Computed values

We ran r²SCAN+rVV10 on a vacuum-separated Hf0.5Zr0.5O2 (100) slab containing 12 cation planes and constructed from the tetragonal structure (space group P42/nmc) (bare slab with cations ordered in alternating Hf and Zr planes, Miller indices for a 3.6 × 3.6 × 5.2 Å cell) (remark: not checked against measurements; the k-mesh can miss a band edge) and found that its χ (bulk CBM, two-surface average) is 1.43 eV. When (Li, Ga) co-doped layered hexagonal ZnO with 25% Li and 25% Ga on the cation sites, layers held flat (zero stress, one Zn24Li12Ga12O48 special quasirandom structure (SQS)) is calculated with DFT (r2SCAN) (remark: not checked against measurements), the relative energy with respect to the wurtzite phase is 77.2 meV per formula unit.